DFT results

Q: What does DFT (r2SCAN) give for Al4SiO8 (No. 12)?
A: The V/N is 9.5 Å³/atom.